rhombohedral zinc (space group #166) was studied in optB88-vdW, where its D(E) averaged from about 0.4 eV below to about 0.4 eV above E_F equals 0.255 states/eV per atom.
Within DFT-r2SCAN, the (110) face of orthorhombic intermetallic MnFe3PtPd (space group #25) (film 8.5 angstroms in thickness) is found to have an E_vac − E_F of 4.75 eV.
Within rev-vdW-DF2, the neutral Rh(Ti) defect in cubic intermetallic Ti6Rh7Al16 (space group #225) (29-site supercell) is found to have a D(E) averaged from about 0.4 eV below to about 0.4 eV above E_F of 0.508 states/eV per atom.
The (010) surface of LaY5Sb6 (space group C2/m) (19.6 Å film) was studied in DFT-HSE06, where its computed band gap equals 0.00 eV.
Within DFT-HSE06, the neutral v(Al) defect (site 1 of 3) in monoclinic intermetallic Ti4TaAl5 (space group #10) (30-site supercell) is found to have a D(E) averaged from about 0.4 eV below to about 0.4 eV above E_F of 0.558 states/eV per atom.
rhombohedral intermetallic Hf2IrGa3 (space group #166) was studied in PET-OMat-S (machine-learned potential), where its average volume per atom equals 16.8 Å^3/atom.
Within DFT-PBEsol, a neutral Cu-on-Zn antisite (4-fold site) in Ca2Cu4Zn3Al (space group P-4m2) (30-atom cell) is found to have a D(E) averaged from about 0.4 eV below to about 0.4 eV above E_F of 0.440 states/eV per atom.
The (010) face of orthorhombic Al3Cu2NiHf2Sc (space group #38) (film 22.3 angstroms in thickness) was studied in r2SCAN+rVV10 (remark: doubtful: it includes the strain energy of another functional's geometry), where its surface energy γ equals 2.48 J m-2.